formula  symmetry  system  functional  remark  result
SnGeSi2O8  C2  germanium-site iron, 1/4 substitution  r2SCAN+rVV10  -  total spin magnetic moment of the cell 4 μB; largest local magnetic moment (spin contribution) 2.951 μB
Sb6SSe4Te4  -  Si substituting for Sb (site 3 of 4) in a sheet, 16.7% Si  r2SCAN+D3(BJ)-ATM  doubtful  total spin magnetic moment of the cell 1 μB
ordered Ga1.5Al0.5O3  R3  neutral aluminum vacancy, supercell size: 40 atoms  DFT-PBE  -  total spin magnetic moment of the cell 3 μB; largest local magnetic moment (spin contribution) 0.339 μB
ordered Ge0.25Si0.75O2  C2  neutral silicon vacancy (site 2 of 2), supercell size: 24 atoms  DFT-PBE  -  total spin magnetic moment of the cell 4 μB; largest local magnetic moment (spin contribution) 0.981 μB
SnVSe4  P2/m  selenium-site bromine (next to 2 Sn and 1 V), 25% Br doping  DFT (LDA)  doubtful  total spin magnetic moment of the cell 0.000 μB; largest local magnetic moment (spin contribution) 0.000 μB; near-EF spin polarization 31.76 %
Tl2Cs2Cl3F3  R3m  thallium-site silicon (site 1 of 2), 1/6 substitution  DFT (r2SCAN)  -  total spin magnetic moment of the cell 1 μB; largest local magnetic moment (spin contribution) 0.249 μB
ZnMgGe2O6  R3  neutral magnesium vacancy, supercell size: 40 atoms  DFT-PBEsol  -  total spin magnetic moment of the cell 2 μB; largest local magnetic moment (spin contribution) 0.152 μB
ordered HgSe0.75Te0.25  P3m1  mercury-site silver (site 1 of 4), 1/16 substitution  DFT (r2SCAN)  doubtful: the moment doesn't fit the electron count, so bands are partly filled on this k-mesh  total spin magnetic moment of the cell 0.667 μB; largest local magnetic moment (spin contribution) 0.084 μB
ordered AlP0.375As0.625  Pm  neutral aluminum-on-arsenic antisite defect (site 3 of 5), supercell size: 32 atoms  PBEsol+D3(BJ)  doubtful  total spin magnetic moment of the cell 0.111 μB; largest local magnetic moment (spin contribution) 0.011 μB
Li16Nb2N8O  R-3  neutral N interstitial, 27-atom cell  DFT-PBEsol  -  total spin magnetic moment of the cell 1 μB; largest local magnetic moment (spin contribution) 0.165 μB
magnesium chromite (MgCr2O4)  I4_1/amd  magnesium-site bismuth, 1/4 substitution  DFT (r2SCAN)  doubtful  total spin magnetic moment of the cell 0.012 μB; largest local magnetic moment (spin contribution) 2.974 μB
SiGe3  P-6m2  neutral Ge vacancy (site 1 of 3), 32-atom cell  DFT-PBEsol  doubtful  total spin magnetic moment of the cell 0.330 μB; largest local magnetic moment (spin contribution) 0.024 μB
MgZnO2  Pmc21  neutral Mg vacancy, 32-atom cell  DFT-PBE  -  total spin magnetic moment of the cell 2 μB; largest local magnetic moment (spin contribution) 0.280 μB
In2CuLiSe4  I-4  indium-site titanium (site 1 of 2), 12.5% Ti doping  DFT-PBEsol  -  total spin magnetic moment of the cell 0.926 μB; largest local magnetic moment (spin contribution) 0.601 μB
orthorhombic tridymite (silicon dioxide)  C222_1  silicon-site gallium, 25% Ga doping  rSCAN  -  total spin magnetic moment of the cell 1 μB; largest local magnetic moment (spin contribution) 0.304 μB
Al2Ga3InN6  Cm  aluminum-site manganese (site 1 of 2), 25% Mn doping  r2SCAN+rVV10  -  total spin magnetic moment of the cell 4 μB; largest local magnetic moment (spin contribution) 3.232 μB
Ge2SiN4  Pm  neutral nitrogen vacancy (site 8 of 8), supercell size: 28 atoms  r2SCAN+D3(BJ)  doubtful  total spin magnetic moment of the cell 0.417 μB; largest local magnetic moment (spin contribution) 0.070 μB
rhombohedral BFO  R3c  neutral iron vacancy, supercell size: 40 atoms  r2SCAN+rVV10  -  total spin magnetic moment of the cell 2 μB; largest local magnetic moment (spin contribution) 3.766 μB
zinc silicon nitride (ZnSiN2)  R3m  zinc-site gallium, 1/7 substitution  DFT-PBE  doubtful  total spin magnetic moment of the cell 0.220 μB; largest local magnetic moment (spin contribution) 0.010 μB
Y2Zr2O7  Fd-3m  neutral Zr vacancy, 44-atom cell  r2SCAN+D3(BJ)-ATM  -  total spin magnetic moment of the cell 4 μB; largest local magnetic moment (spin contribution) 0.664 μB
Hf2N2O  I4/mmm  neutral hafnium vacancy, supercell size: 25 atoms  DFT-PBE  doubtful: the moment doesn't fit the electron count, so bands are partly filled on this k-mesh  total spin magnetic moment of the cell 3.702 μB; largest local magnetic moment (spin contribution) 0.577 μB
Ga2InN3  P3m1  gallium-site magnesium (site 2 of 4), 25% Mg doping  DFT (LDA)  doubtful  total spin magnetic moment of the cell 0.049 μB; largest local magnetic moment (spin contribution) 0.044 μB
ordered CaTe0.75Se0.25  Pm-3m  calcium-site bismuth (next to 2 Se and 4 Te), 25% Bi doping  PBE+D3  doubtful  total spin magnetic moment of the cell 0.361 μB; largest local magnetic moment (spin contribution) 0.151 μB
GeSi2N4  R3m  In substituting for Si (6-fold site), 1 in 8  DFT (r2SCAN)  -  total spin magnetic moment of the cell 1 μB; largest local magnetic moment (spin contribution) 0.163 μB